At the N12-SX level, Cu<sub>3</sub>Ti in Fm-3m shows a density of states within about 0.2 eV of the Fermi level of 0.555 states/eV per atom and a mean Fermi velocity of 4.456 10⁵ m/s.
At the DFT-HSE06 level, InHCl in I4/mmm shows a theoretical band gap of 3.6 eV.
According to GAM, CdHg<sub>2</sub>ZnTe<sub>4</sub> in P-4m2 has a bulk modulus of 29 GPa.
According to r²SCAN+D3(BJ), TiAs<sub>2</sub>O<sub>6</sub>F<sub>2</sub> in P-3 (remark: doubtful) has a mean electron mass of 2.28 m_e.
At the DFT-PBEsol level, TaTiC in Pmmn (on the lattice of ZrTiC) shows a density of states within about 0.2 eV of the Fermi level of 0.616 states/eV per atom, a Drude plasma energy (mean over directions) of 3.698 eV and a resistivity times mean free path, ρλ (mean over directions) of 13.39 10⁻¹⁶ Ω m².
At the rVV10 level, 2H-TaS<sub>2</sub> in P6<sub>3</sub>/mmc (uniaxial ε_[11-20] = +3%, ε<sub>⊥</sub> = 0) shows a lowest optical phonon at the zone centre (negative if imaginary) of 23.69 cm⁻¹.
According to DFT-PBEsol, InBiOTe in Cmme (at a pressure of 1.5 GPa) (remark: without LO-TO splitting) has a top optical phonon of 382 cm-1.
At the r²SCAN+D4 level, gamma-InSe (at a pressure of 3 GPa) shows a volume of 27 Å³/atom.